Compound, Space group, System, Theory, Remark, Result
In3Al3N5P, No. 8, "neutral N vacancy defect (VN) (site 1 of 5), 36-atom cell", DFT (PBEsol), doubtful, net spin moment of the cell 0.332 μB; largest spin moment on one atom 0.016 μB
Zr2PtSi2Ge, No. 31, -, DFT (r2SCAN), -, lattice constant a 4.033 Å; lattice constant b 6.566 Å; lattice constant c 7.576 Å; density 8.381 g/cm³; mean distance to the nearest neighbour 2.572 Å; shortest distance between two atoms 2.438 Å
Ga2AlNP2 (100), No. 119, 7.3 Å film, HISS, -, calculated band gap 1.99 eV
Hf3ZrCo4Zn2, C2, -, PET-OMat-S (machine-learned potential), -, formation energy -0.38 eV/atom
ordered Ba0.5Sr0.5NiPb3, No. 38, -, DFT (PBEsol), -, density of states within about 0.4 eV of the Fermi level 0.443 states/eV per atom; highest zone-centre vibration of the computed cell 192.4 cm⁻¹
Y2MnCuC, P4/mmm, "neutral Cu vacancy, 30-atom cell", r2SCAN+rVV10, not the ground state, density of states within about 0.4 eV of the Fermi level 0.564 states/eV per atom; spin polarisation near the Fermi level -16.90 %; net spin moment of the cell 16.22 μB; largest spin moment on one atom 3.073 μB
AmI2, No. 14, -, DFT (PBEsol), -, net magnetic moment 2.33 μB/atom
Mg2ZnSSe2, No. 36, -, hybrid DFT (HSE06), -, calculated widest gap near the Fermi level 3.495 eV; calculated gap between filled and empty levels 3.495 eV